{"formula": "hexagonal alpha-Al2S3", "xc": "HSE06@PBE", "calculated largest spacing between adjacent energy levels near the Fermi level [eV]": 4.107, "calculated electronic gap between occupied and empty levels [eV]": 4.107, "expt.": "band gap 4.1 eV"}
{"formula": "magnesium zinc oxide MgZnO2", "sg": "No. 26", "case": "neutral Mg monovacancy (VMg), 32-atom supercell", "xc": "vdW-DF-C09", "total magnetization of the cell [μB]": 2, "maximum atom-resolved spin moment [μB]": 0.354}
{"formula": "hexagonal InN(11-20)", "case": "7.2 Å slab", "xc": "HSEsol", "CBM depth below vacuum [eV]": 4.8, "expt.": "InN (P63mc): electron affinity 5.8 eV (approximate)"}
{"formula": "lead cadmium telluride Pb3CdTe4", "sg": "No. 166", "xc": "DFT-PBEsol", "remark": "doubtful: the gap is so narrow that the bands may be inverted", "electron effective mass m* [m₀]": 0.13}
{"formula": "MoGeSi", "sg": "I4mm", "case": "(110) surface, 11.6 Å film", "xc": "optB88-vdW", "DOS within ~0.2 eV of E_F [states/eV per atom]": 0.556}
{"formula": "lithium tantalum niobium oxide Li2TaNbO6", "sg": "No. 146", "case": "neutral Nb on the Li site (NbLi) (site 1 of 2), 40-atom supercell", "xc": "DFT-PBEsol", "remark": "doubtful: the moment doesn't fit the electron count, so bands are partly filled on this k-mesh", "total magnetization of the cell [μB]": 1.647, "maximum atom-resolved spin moment [μB]": 0.568}
{"formula": "Ta3Nb intermetallic", "sg": "No. 65", "case": "(010) face, 9.4 Å slab", "xc": "DFT-PBEsol", "DOS within ~0.2 eV of E_F [states/eV per atom]": 1.375}
{"formula": "dolomite-type MgCdC2O6", "case": "Ga incorporated on the Mg sublattice (GaMg), 1 out of 4", "xc": "DFT-PBEsol", "remark": "doubtful: it includes the strain energy of another functional's geometry", "substitutional energy [eV]": 4.7}
{"formula": "CuAl3", "sg": "P4/mmm", "case": "Cd substituting for Al (next to 12 Al), 1 in 24", "xc": "DFT-PBEsol", "substitutional energy [eV]": 0.6}
{"formula": "SnPtS2Se2", "sg": "No. 10", "xc": "HSE06@PBE", "calculated lowest direct bandgap [eV]": 1.671}
{"formula": "CuPt-ordered GaAlAs2(11-20)", "sg": "No. 160", "case": "10.1 Å slab", "xc": "DFT-r2SCAN", "CBM depth below vacuum [eV]": 4.3}
{"formula": "BAlN2", "sg": "P3m1", "case": "(11-20) surface, 5.7 Å film", "xc": "MS2", "remark": "doubtful: it includes the strain energy of another functional's geometry", "surface energy [J m⁻²]": 0.8}